DFT results

Within HSE12s, Ti2WAl2 [P4/mbm] is found to have a density of states within about 0.2 eV of the Fermi energy of 0.473 states/eV per atom.
Within HSEsol, ScCu2GeP [I4mm] is found to have a density of states within about 0.2 eV of the Fermi energy of 0.422 states/eV per atom.
PbSiGe2 [Amm2] was studied in DFT (r2SCAN), where its density of states within about 0.2 eV of the Fermi energy equals 0.060 states/eV per atom.
TiFe2Si3 [Cmmm] was studied in DFT (r2SCAN), where its density of states within about 0.2 eV of the Fermi energy equals 0.615 states/eV per atom, its Voigt–Reuss–Hill shear modulus equals 88.87 GPa, its E_VRH equals 226.8 GPa, its VRH Poisson's ratio equals 0.276, its longitudinal wave velocity of the polycrystalline aggregate equals 7.682 km/s and its aggregate shear-wave velocity VS equals 4.272 km/s.